Formula	Space group	Case	Method	Remark	net magnetic moment μ [μ_B/atom]
trigonal CoAs$_2$O$_6$	No. 162	(10$\bar{1}$1) facet, d$_{slab}$ = 9.1 Å	PBEsol+SOC	not the ground state	0.3